| Compound | Symmetry | Case | Method | Result |
|---|---|---|---|---|
| In5Al2As5Sb2 | R3m | - | PET-MAD-S 1.6 (machine-learned potential) | lowest ω<sub>opt</sub>(Γ) (< 0 if imaginary) 24.02 cm⁻¹; average κ<sub>L</sub> at 300 K 10.41 W/mK; phonon thermal conductivity κ<sub>ph</sub> in the plane normal to c at 300 K 12.02 W/mK; c-axis lattice thermal conductivity at 300 K 7.172 W/mK; average lattice thermal conductivity of the isotopically pure crystal at 300 K 10.43 W/mK |
| CaGaH<sub>5</sub> | P2<sub>1</sub> | biaxial ε<sub>∥</sub> = +3%, (001) plane | HSE06 hybrid DFT | lowest ω<sub>opt</sub>(Γ) (< 0 if imaginary) 32.12 cm⁻¹ |
| Ta<sub>2</sub>PtAg<sub>3</sub> | R-3m | - | r2SCAN meta-GGA | lowest ω<sub>opt</sub>(Γ) (< 0 if imaginary) -55.20 cm⁻¹ |
| WTiMo2S8 | P-6m2 | - | HSE06+D3(BJ) | lowest ω<sub>opt</sub>(Γ) (< 0 if imaginary) 26.42 cm⁻¹ |